## AuCo$_{2}$BiO$_{4}$ (space group No. 12), -3% biaxial strain in the (001) plane
DFT (PBEsol) results
cell length a: 12.79 Å
b-axis lattice constant: 2.865 Å
lattice parameter c: 5.061 Å
density: 10.57 g/cm3
average distance from each atom to its closest neighbor: 1.992 Å
minimum first-shell distance around Bi: 2.281 Å

## MnFeNi$_{2}$ (space group No. 123)
DFT (PBE) results
magnetic moment per atom: 1.53 Bohr magnetons per atom

## SnTiO4 (space group I41md)
MACE-MPA-0 (machine-learned potential) results
cell volume per atom: 11.6 A^3/atom

## Al$_{3}$NP$_{2}$ (space group No. 156)
PET-OMat-S (machine-learned potential) results
remark: without LO-TO splitting
top zone-centre optical mode: 657 cm⁻¹